Calculated properties

When the reaction Hf* + 4 F* + 4 CH3COOH(g) → Hf vacancy + Hf(CH3COO)4(g) + 4 HF(g) at a top Hf atom (originally bonded to 6 F; already out on the surface, 6.3 Å from its lattice site) on HfO₂(1̄11) (monoclinic, fluorinated surface, 18.3 F/nm²) (for a reconstructed variant of the surface, lateral cell area 1.31 nm²) is calculated with ωB97M-V//r2SCAN+rVV10 (remark: r2SCAN+rVV10 missed its lab check on which materials etch; the surface has many rebuilt forms, and lower ones may exist; the surface is metastable, as it has a lower form), the overall reaction energy per atom removed is 2.72 eV.